Calculated properties

HfWN2 [P-6m2] by GGA-PBEsol => ρ 15.25 g cm⁻³, mean nearest-neighbour (NN) spacing 2.173 Å, unit cell dimension a 2.941 Å, c lattice constant 5.676 Å, mean bond length between the W site and its 6 nearest neighbours 2.132 Å
sodium peroxide [P6_3/mmc] by r²SCAN => ρ 2.054 g cm⁻³, mean nearest-neighbour (NN) spacing 2.298 Å, unit cell dimension a 3.980 Å, c lattice constant 4.597 Å, d_min(Na–any atom) 2.298 Å [observed: NaO (hexagonal, P-62m): density = 2.55 g/cm³]
L12-ordered Pt3Ni by GGA-PBE (remark: not the ground state) => ρ 18.38 g cm⁻³, mean nearest-neighbour (NN) spacing 2.740 Å, unit cell dimension a 3.875 Å, mean bond length between the Pt site and its 12 nearest neighbours 2.740 Å
Ba2ZnTeO6 [Fm-3m], +2% biaxial strain in the (001) plane by GGA-PBEsol => ρ 6.818 g cm⁻³, mean nearest-neighbour (NN) spacing 2.147 Å, shortest bond length from O to its first coordination sphere 1.955 Å, longest O bond length in the first coordination shell 2.198 Å, strain along the (001) plane normal -2.232 %
zinc-blende Si0.5Ge0.5, +1% biaxial strain in the (001) plane by GGA-PBEsol => ρ 3.891 g cm⁻³, mean nearest-neighbour (NN) spacing 2.408 Å, shortest bond length from Ge to its first coordination sphere 2.408 Å, longest Ge bond length in the first coordination shell 2.408 Å, strain along the (001) plane normal -0.762 %
NaScZr2O6 [Amm2] by GGA-PBE => ρ 4.032 g cm⁻³, mean nearest-neighbour (NN) spacing 2.039 Å, unit cell dimension a 8.205 Å, b 5.685 Å, c lattice constant 6.116 Å, mean bond length between the Sc site and its 5 nearest neighbours 2.161 Å
L10 NiPt by GGA-PBEsol => ρ 16.43 g cm⁻³, mean nearest-neighbour (NN) spacing 2.604 Å, unit cell dimension a 2.678 Å, c lattice constant 3.575 Å, mean bond length between the Pt site and its 12 nearest neighbours 2.629 Å
pyrochlore-type lanthanum zirconate by r²SCAN => ρ 6.015 g cm⁻³, mean nearest-neighbour (NN) spacing 2.170 Å, unit cell dimension a 10.81 Å, mean bond length between the Zr site and its 6 nearest neighbours 2.106 Å [observed: density = 6.07 g/cm³ (pyrochlore, single crystal, X-ray density, X-ray diffraction), a = 10.805 Å (pyrochlore)]
K2Zn3P2Cl2 [Ima2] by GGA-PBE => ρ 2.679 g cm⁻³, mean nearest-neighbour (NN) spacing 2.518 Å, unit cell dimension a 14.04 Å, b 10.81 Å, c lattice constant 6.653 Å, average distance from the Cl site to its first coordination shell 2.436 Å
Pt3Ni3P2 [P-4m2] by GGA-PBEsol => ρ 13.49 g cm⁻³, mean nearest-neighbour (NN) spacing 2.464 Å, unit cell dimension a 3.607 Å, c lattice constant 7.790 Å, mean bond length between the P site and its 12 nearest neighbours 2.625 Å
Hf2ZrGeO8 [Pmm2] by GGA-PBEsol => ρ 8.354 g cm⁻³, mean nearest-neighbour (NN) spacing 2.004 Å, unit cell dimension a 3.499 Å, b 3.514 Å, c lattice constant 10.49 Å, mean bond length between the Ge site and its 4 nearest neighbours 1.963 Å
PbTaTe3 [P6_3/mmc] by GGA-PBEsol => ρ 8.860 g cm⁻³, mean nearest-neighbour (NN) spacing 2.932 Å, unit cell dimension a 7.621 Å, c lattice constant 5.745 Å, mean bond length between the Pb site and its 12 nearest neighbours 3.661 Å